Computed values

- monoclinic HfO2 (P21/c), (010) surface, 7.7 Å film: DFT (PBEsol) ionization potential 3.74 eV
- beta-NaFeO2-type MgN$_{2}$Si: PET-MAD-S 1.6 (machine-learned potential) atomic volume 10.6 Å3/atom